Simulation summary

HfZrSe4 (C2/m), 2D slab, 1-layer; HSEsol; IP: 6.0 eV
Na2HPO4 (P21), Cl_O center (site 4 of 4), substitution level 1/16; DFT-PBEsol; net spin magnetization integrated over the cell: 1 μB; maximum local spin moment: 0.167 μB
Ga4AsPSb2 (Pm), neutral P_Ga center (site 1 of 4), 32-atom supercell; DFT-r2SCAN; mean outward NN displacement Δr around the defect: 0.039 angstrom; largest displacement magnitude among host-lattice atoms: 0.189 angstrom
VReSi4 (C2/m), (100) facet, 3.9 Å slab; PET-OMat-S (machine-learned potential); surface energy per unit area: 2.2 J m⁻²
Ga2Al2GeO8 (C2/m), (001) facet, 22.9 Å slab; MS2; CBM depth below vacuum: 5.1 eV
InAlNSb (P3m1); DFT-r2SCAN (remark: doubtful); mean magnitude of the group velocity on the Fermi surface: 4.559 10⁵ m/s
NbWSi4, (010) film, about 12 Å thick ({001} on the underlying tetragonal axes), with Ge for the outermost Si; DFT-PBE; work function Φ: 4.3 eV
Li3Al2 (R-3m), Sn substituting for Al, under +1% of biaxial strain in the (0001) plane ({111} on the underlying cubic axes), 1 in 14; SevenNet-0 (machine-learned potential); substitution energy E_sub: -0.4 eV
KCd4P3 (R-3m), Ag substituting for Cd (3-fold site), under -3% of biaxial strain in the (0001) plane, 25% Ag; r2SCANh+D4 (remark: doubtful); net spin magnetization integrated over the cell: 0.250 μB; maximum local spin moment: 0.068 μB
InBP2 (R3m), Zn_In center, doped with 25% zinc; DFT-r2SCAN; density of electronic states g(E) within roughly 0.4 eV on either side of the Fermi level: 0.131 states/eV per atom
CoCuSi4 (R-3m), (11-20) facet, 5.8 Å slab; DFT-PBEsol; average nearest-neighbour interatomic distance: 2.324 angstrom; vertical distance between the film's topmost and bottommost nuclei: 4.029 angstrom; shortest nearest-neighbor distance: 2.261 angstrom
naquite (FeSi), P_Si center, doped with 12.5% phosphorus; DFT-PBEsol; calculated energy of the lowest unoccupied state relative to the highest occupied state: 0.000 eV
InGaAlAs3 (Imm2), (010) facet, 6.2 Å slab; DFT (LDA); calculated VBM–CBM gap: 0.2 eV
Zn3SSeTe (P3m1), neutral Zn-on-Te antisite, 24-atom cell; HSE06@PBE; calculated energy of the lowest unoccupied state relative to the highest occupied state: 0.000 eV
Bi3SbTe6, neutral Te vacancy (site 1 of 6) in a sheet, 20-atom cell; HSE03; CBM depth below vacuum: 4.3 eV
Hf2Ge (I4/mcm), neutral Hf_Ge center, in-plane strain: -2% biaxial, plane: (001), cell size: 24 atoms, μ_Ge at the Ge-rich limit; PET-OMat-S (machine-learned potential); E_form: 4.7 eV